Calculated properties

When potassium niobate (KNbO3) (space group Pm-3m) (+3% equibiaxial strain in (001), other strain components zero) is calculated with GGA-PBE, the wavenumber of the lowest-lying optical phonon at the Brillouin zone centre (negative if imaginary) is -357.7 cm-1. When titanium dioxide (TiO2) (space group P4_2/nmc) (with the lattice vectors of HfO2) is calculated with GGA-PBE (remark: doubtful), the wavenumber of the lowest-lying optical phonon at the Brillouin zone centre (negative if imaginary) is -135.7 cm-1. We ran r²SCAN+rVV10 on CaAg4Cd2Sn (space group R-3m) and found that its density of states within about 0.2 eV of the Fermi energy is 0.349 states/eV per atom. We ran PBE+D3(BJ) on SnZnO2 (space group P4/nmm) and found that its V/N is 15 Å³ per atom.